DFT results

| compound | case | method | remark | result |
|---|---|---|---|---|
| Ba-doped polar orthorhombic ZrO2 (Pca2₁) with Ba on 3.12% of cation sites and charge-compensating vacancies on 1.56% of O sites | zero stress, single Zr31BaO63 SQS, lowest-energy unconstrained switching path found, 32 f.u. reversed | r2SCAN+rVV10 | not checked against measurements | switching barrier 46.8 meV per formula unit |
| Sr-doped polar orthorhombic HfO2 (Pca2₁) with Sr on 3.12% of cation sites and charge-compensating vacancies on 1.56% of O sites | biaxially strained (-1%) (111) film, single Hf31SrO63 SQS, coherent polarization reversal through the tetragonal structure | r²SCAN | not checked against measurements; the tetragonal structure is distorted | switching barrier 67.7 meV per formula unit; energy of the reversed state relative to the start, with the dopants left in place 34.3 meV per formula unit; spontaneous polarization (half the charge switched along c) 49.6 μC/cm² |
| polar orthorhombic (Pca21) HfO2 with Ce on 6.25% of the cation sites | stress-free, one quasi-random Hf30Ce2O64 cell, uniform polarization reversal with oxygen crossing the cation planes, through Pbcm | r²SCAN | not checked against measurements | switching barrier 177.3 meV per formula unit; energy of the reversed state relative to the start, with the dopants left in place -0.1 meV per formula unit; spontaneous polarization (half the charge switched along c) 70.6 μC/cm² |
| Sc-doped wurtzite GaN with Sc on 8.33% of cation sites | biaxially strained (-1%) (0001) film, single Ga44Sc4N48 SQS, coherent polarization reversal through the layered hexagonal phase | GGA-PBEsol | not checked against measurements | switching barrier 541.6 meV per formula unit; energy of the reversed state relative to the start, with the dopants left in place -0.1 meV per formula unit |
| polar orthorhombic (Pca21) Hf0.5Zr0.5O2 with Gd on 6.25% of the cation sites and F on 3.12% of the anion sites | zero stress, single Hf15Zr15Gd2O62F2 SQS, lowest-energy unconstrained switching path found, 32 f.u. reversed | GGA-PBEsol | not checked against measurements | switching barrier 47.0 meV per formula unit |
| Mg-doped wurtzite ZnO with Mg on 33.3% of cation sites | biaxially strained (+2%) (0001) film, single Zn32Mg16O48 SQS, coherent polarization reversal through the layered hexagonal phase | DFT-LDA | not checked against measurements | switching barrier 106.7 meV per formula unit; energy of the reversed state relative to the start, with the dopants left in place -0.1 meV per formula unit |
| Ca-doped polar orthorhombic Hf0.5Zr0.5O2 (Pca2₁) with Ca on 3.12% of cation sites and charge-compensating vacancies on 1.56% of O sites | film orientation (111), +2% biaxial strain, single quasi-random Zr16Hf15CaO63 supercell, lowest unconstrained path located for switching 32 formula units | HSE06 on r2SCAN+rVV10 geometries | not checked against measurements | switching barrier 26.5 meV per formula unit |
| Si-doped polar orthorhombic HfO2 (Pca2₁) with Si on 6.25% of cation sites | film orientation (111), biaxial strain -1%, one Hf30Si2O64 SQS, switching path: uniform, polar ↔ spacer layer swap | r²SCAN | not checked against measurements; another path to the same state is lower | switching barrier 22.2 meV per formula unit |
| wurtzite AlN with Sc on 41.7% of the cation sites, with the dopants filling adjacent basal planes in turn | stress-free, Al28Sc20N48 cell, uniform polarization reversal through the layered hexagonal structure | r²SCAN | not checked against measurements | switching barrier 59.4 meV per formula unit; energy of the reversed state relative to the start, with the dopants left in place -8.0 meV per formula unit |
| Mg and Ti co-doped wurtzite GaN (8.33% and 8.33% of cation sites, respectively) | zero stress, single Ga40Mg4Ti4N48 SQS, lowest-energy unconstrained switching path found, 48 f.u. reversed | GGA-PBEsol | not checked against measurements | switching barrier 95.7 meV per formula unit |
| polar orthorhombic (Pca21) HfO2 with Zr on 75% of the cation sites, with the dopants filling adjacent cation planes in turn, normal to the polar phase's c axis | stress-free, Zr24Hf8O64 cell, uniform polarization reversal through the tetragonal structure | r²SCAN | not checked against measurements | switching barrier 50.2 meV per formula unit; energy of the reversed state relative to the start, with the dopants left in place 0.0 meV per formula unit; spontaneous polarization (half the charge switched along c) 51.8 μC/cm² |
| Ca and Hf co-doped wurtzite GaN (4.17% and 4.17% of cation sites, respectively) | cell relaxed to zero stress, single Ga44Ca2Hf2N48 SQS, all units switched together via the layered hexagonal phase | GGA-PBEsol | not checked against measurements | switching barrier 389.7 meV per formula unit; energy of the reversed state relative to the start, with the dopants left in place 3.4 meV per formula unit; spontaneous polarization (half the charge switched along c) 129.1 μC/cm² |
| polar orthorhombic (Pca21) HfO2 with Al on 6.25% of the cation sites and compensating vacancies on 1.56% of the O sites, with the dopants filling adjacent cation planes in turn, normal to the polar phase's b axis | tetragonal-phase-mediated homogeneous ferroelectric switching, Hf30Al2O63 supercell, zero external stress | HSE06 on r2SCAN+rVV10 geometries | not checked against measurements | switching barrier 29.3 meV per formula unit |
| Lu-doped wurtzite AlN with Lu on 16.7% of cation sites | film orientation (0001), +1% biaxial strain, single quasi-random Al40Lu8N48 supercell, lowest unconstrained path located for switching 48 formula units | r2SCAN+rVV10 | not checked against measurements | switching barrier 72.3 meV per formula unit |
| Ba-doped polar orthorhombic ZrO2 (Pca2₁) with Ba on 3.12% of cation sites and charge-compensating vacancies on 1.56% of O sites | film orientation (001), +2% biaxial strain, single quasi-random Zr31BaO63 supercell, lowest unconstrained path located for switching 32 formula units | GGA-PBEsol | not checked against measurements; the path passes a structure below both polar states; its saddle is one of uniform reversal | switching barrier 19.3 meV per formula unit |
| wurtzite AlN with B on 16.7% of the cation sites | (0001) film at +1% biaxial strain, one quasi-random Al40B8N48 cell, uniform polarization reversal through the layered hexagonal structure | r2SCAN+rVV10 | not checked against measurements | switching barrier 326.9 meV per formula unit; energy of the reversed state relative to the start, with the dopants left in place 1.6 meV per formula unit |
| Sn-doped polar orthorhombic ZrO2 (Pca2₁) with Sn on 25% of cation sites | cell relaxed to zero stress, single Zr24Sn8O64 SQS, all units switched together via the tetragonal structure | r2SCAN+rVV10 | not checked against measurements | switching barrier 35.7 meV per formula unit; energy of the reversed state relative to the start, with the dopants left in place -2.2 meV per formula unit; spontaneous polarization (half the charge switched along c) 37.8 μC/cm² |
| Ce-doped polar orthorhombic ZrO2 (Pca2₁) with Ce on 6.25% of cation sites | film orientation (111), +3% biaxial strain, single quasi-random Zr30Ce2O64 supercell, lowest unconstrained path located for switching 32 formula units | r²SCAN | not checked against measurements; its saddle is one of uniform reversal | switching barrier 1.3 meV per formula unit |
| wurtzite GaN with Zr on 18.8% of the cation sites and compensating vacancies on 6.25% of the cation sites | stress-free, one quasi-random Ga36Zr9N48 cell, uniform polarization reversal through the layered hexagonal structure | GGA-PBEsol | not checked against measurements; includes an atom's hop to another site | switching barrier 278.4 meV per formula unit; energy of the reversed state relative to the start, with the dopants left in place 5.2 meV per formula unit; spontaneous polarization (half the charge switched along c) 122.5 μC/cm² |
| B-doped wurtzite Al0.75Sc0.25N with B on 8.33% of cation sites | film orientation (0001), +2% biaxial strain, single quasi-random Al32Sc12B4N48 supercell, lowest unconstrained path located for switching 48 formula units | r²SCAN | not checked against measurements | switching barrier 55.4 meV per formula unit |
| Ce-doped polar orthorhombic HfO2 (Pca2₁) with Ce on 18.8% of cation sites | stress-free cell, one SQS of composition Hf26Ce6O64, uniform +P to -P reversal, polar ↔ spacer layers | GGA-PBEsol | not checked against measurements; another path to the same state is lower | switching barrier 74.4 meV per formula unit |
| Zn and Hf co-doped wurtzite GaN (16.7% and 16.7% of cation sites, respectively) | cell relaxed to zero stress, single Ga32Zn8Hf8N48 SQS, all units switched together via the layered hexagonal phase | GGA-PBEsol | not checked against measurements | switching barrier 265.5 meV per formula unit; energy of the reversed state relative to the start, with the dopants left in place -3.9 meV per formula unit; spontaneous polarization (half the charge switched along c) 123.2 μC/cm² |
| polar orthorhombic (Pca21) Hf0.5Zr0.5O2 with In on 12.5% of the cation sites and Nb on 12.5% of the cation sites | stress-free, one quasi-random Hf12Zr12In4Nb4O64 cell, uniform polarization reversal with the polar and spacer layers swapping roles | r²SCAN | not checked against measurements; another path to the same state is lower | switching barrier 36.6 meV per formula unit |
| Y-doped wurtzite Al0.75Sc0.25N with Y on 8.33% of cation sites | film orientation (0001), +2% biaxial strain, single quasi-random Al32Sc12Y4N48 supercell, lowest unconstrained path located for switching 48 formula units | r²SCAN | not checked against measurements | switching barrier 52.3 meV per formula unit |